Q: What does HSE06 hybrid DFT give for ThKCs4P3 in C2/m?
A: The theoretical band gap is 1.7 eV.

Task: estimate the r²SCAN+rVV10 result for ThSiTe in P4/nmm.
Answer: net moment 0.0 μB/atom

Task: estimate the r2SCAN meta-GGA result for Zn4BAsO4 in I-4.
Answer: binding energy of the indirect exciton with the ions' screening 0.0065 eV, binding energy of the lowest exciton with the ions' screening 0.0065 eV, radius of the lowest exciton with the ions' screening 53.6 Å, share by which the ions weaken the lowest exciton's binding 86 % and phonon energy under which nine tenths of the ions' screening lies 108 meV

Task: estimate the r²SCAN+rVV10 result for BeP2O6 in Aea2.
Answer: static permittivity 4